Computed values

| crystal | system | method | remark | result |
|---|---|---|---|---|
| reaction Hacac* → acac* + H* on Si-terminated MnP-type RhSi(011) (axes b < a < c) | Hacac: acetylacetone (enol), acac: acetylacetonate | rev-vdW-DF2 | this method missed its lab check; the barrier may be too low, as DFT didn't follow the whole path | ETS − EIS, with the adsorbed reactant as initial state 0.42 eV; TS energy vs. gas-phase reactant -1.01 eV |
| MoHOCl2* → MoOCl2* + H* on Mo(110) | - | r²SCAN+rVV10//rev-vdW-DF2 | the same calculation in rev-vdW-DF2 missed its lab check; a pose with a barely broken bond is lower; only an estimate, as no saddle converged | ETS − EIS, with the adsorbed reactant as initial state 0.09 eV |
| dissociation of adsorbed AlH3Cl into AlH3* and Cl* on Al-terminated RuAl(100) | - | rev-vdW-DF2 | this method missed its lab check | ETS − EIS, with the adsorbed reactant as initial state 0.65 eV |
| reaction Pt(MeCp)(CH3)* → Pt(CH3)* + (MeCp)* on Si-terminated PtSi(011) (axes b < a < c) | - | optB88-vdW//rev-vdW-DF2 | the same calculation in rev-vdW-DF2 missed its lab check; the saddle has no imaginary mode on a rigid slab | ETS − EIS, with the adsorbed reactant as initial state 0.09 eV |
| reaction Si(CH3)2(OCH(CH2N(CH3)2)(CH3))* → dmap* + Si(CH3)2* on Cu(111) | dmap: 1-dimethylamino-2-propoxide | RPBE//rev-vdW-DF2 | - | ETS − EIS, with the adsorbed reactant as initial state 1.25 eV |
| the reaction CH2CNHC* → CH2CNC* + H* on Rh(111) | - | r²SCAN+rVV10//rev-vdW-DF2 | the same calculation in rev-vdW-DF2 missed its lab check; the slab's lower magnetic state isn't used | ETS − EIS, with the adsorbed reactant as initial state 1.34 eV |
| the reaction MoOCl4* → MoOCl3* + Cl* on Si-terminated tetragonal MoSi2(112) precovered with 12.1 O per nm² | 1.24 nm² cell | rev-vdW-DF2 | this method missed its lab check on clean surfaces' barriers; the surface itself rearranges; an adsorbed state may be short-lived; it may split as it lands; the layer has a lower arrangement that the search missed; may include a further rebuilding of the surface; the top lies below the separated reactants or products | ETS − EIS, with the adsorbed reactant as initial state 0.22 eV |
| H transfer from adsorbed CpH to the Si-terminated Mo3Si(110) surface to leave adsorbed Cp | - | RPBE//rev-vdW-DF2 | - | ETS − EIS, with the adsorbed reactant as initial state 0.67 eV; TS energy vs. gas-phase reactant 0.59 eV |